dissociation of adsorbed Ru(CH2CHCHCH2) into Ru* and CH2CHCHCH2* on Ru(10-11) by harmonic transition-state theory on rev-vdW-DF2 (remark: this method missed its lab check on barriers) -> log10 of the forward rate constant in s⁻¹ (200 °C) 9.5, log10 of the forward rate constant in s⁻¹ (300 °C) 10.0, log10 of the forward rate constant in s⁻¹ (400 °C) 10.3, log10 of the backward rate constant in s⁻¹ (300 °C, per site at unit coverages) 8.4
surface reaction cyclo[CH(CH2CH3)CH2CH2CH2CH2](ads) → cyclo[C(CH2CH3)CH2CH2CH2CH2](ads) + H(ads) on Ir(111) by harmonic transition-state theory on optB88-vdW//rev-vdW-DF2 (remark: the same calculation in rev-vdW-DF2 missed its lab check on barriers; further bonds break past the saddle) -> log10 of the forward rate constant in s⁻¹ (200 °C) 6.1, log10 of the forward rate constant in s⁻¹ (300 °C) 7.2, log10 of the forward rate constant in s⁻¹ (400 °C) 8.1, log10 of the backward rate constant in s⁻¹ (300 °C, per site at unit coverages) 8.9, log10 of the reaction probability per collision from the gas (300 °C) -1.2
reaction Si(CH3)3(N(CH3)2)* → Si(CH3)2(N(CH3)2)* + CH3* on Mo(110) by harmonic transition-state theory on rev-vdW-DF2 (remark: this method missed its lab check on barriers) -> log10 of the forward rate constant in s⁻¹ (200 °C) 6.6, log10 of the forward rate constant in s⁻¹ (300 °C) 7.4, log10 of the forward rate constant in s⁻¹ (400 °C) 8.0, log10 of the backward rate constant in s⁻¹ (300 °C, per site at unit coverages) -4.1, log10 of the reaction probability per collision from the gas (300 °C) -1.5
reaction SiHI2* → SiI2* + H* on Si-terminated ZrSi2(021) (axes c < a < b) by harmonic transition-state theory on rev-vdW-DF2 (remark: this method missed its lab check on barriers) -> log10 of the forward rate constant in s⁻¹ (200 °C) 8.4, log10 of the forward rate constant in s⁻¹ (300 °C) 9.2, log10 of the forward rate constant in s⁻¹ (400 °C) 9.7, log10 of the backward rate constant in s⁻¹ (300 °C, per site at unit coverages) 4.7
the reaction Rh(hfac)* + O* → Rh* + CF3C(O)2CHC(CF3)O* on Rh(111), hfac: hexafluoroacetylacetonate by harmonic transition-state theory on optB88-vdW//rev-vdW-DF2 (remark: the same calculation in rev-vdW-DF2 missed its lab check on barriers; the saddle is only one stage's, and another may be higher; DFT didn't follow the whole path) -> log10 of the forward rate constant in s⁻¹ (200 °C, per site at unit coverages) -3.0, log10 of the forward rate constant in s⁻¹ (300 °C, per site at unit coverages) -0.2, log10 of the forward rate constant in s⁻¹ (400 °C, per site at unit coverages) 1.7, log10 of the backward rate constant in s⁻¹ (300 °C, per site at unit coverages) 8.8
elementary step Ta(CO)* → Ta* + CO* on the Si-terminated TaSi2(10-12) slab by harmonic transition-state theory on rev-vdW-DF2 (remark: this method missed its lab check on barriers; the surface itself rearranges) -> log10 of the forward rate constant in s⁻¹ (200 °C) 0.0, log10 of the forward rate constant in s⁻¹ (300 °C) 2.5, log10 of the forward rate constant in s⁻¹ (400 °C) 4.1
MoSi2(10-11) surface reaction CH2NH* → CH2N* + H* (hexagonal crystal structure, Si-terminated slab) by harmonic transition-state theory on r²SCAN+rVV10//rev-vdW-DF2 (remark: the same calculation in rev-vdW-DF2 missed its lab check on barriers) -> log10 of the forward rate constant in s⁻¹ (200 °C) 0.9, log10 of the forward rate constant in s⁻¹ (300 °C) 3.2, log10 of the forward rate constant in s⁻¹ (400 °C) 4.8, log10 of the backward rate constant in s⁻¹ (300 °C, per site at unit coverages) 3.2, log10 of the reaction probability per collision from the gas (300 °C) 0.0
the reaction AlH(iPr-amd)* → Al(iPr-amd)* + H* on Co(0001), iPr-amd: N,N'-diisopropylacetamidinate by harmonic transition-state theory on RPBE//rev-vdW-DF2 -> log10 of the forward rate constant in s⁻¹ (200 °C) 11.0, log10 of the forward rate constant in s⁻¹ (300 °C) 11.4, log10 of the forward rate constant in s⁻¹ (400 °C) 11.6, log10 of the backward rate constant in s⁻¹ (300 °C, per site at unit coverages) -13.7